1. Hf2Nb3C2N3 (C2/m): PET-OMat-S (machine-learned potential) ΔH_f -1.1 eV atom⁻¹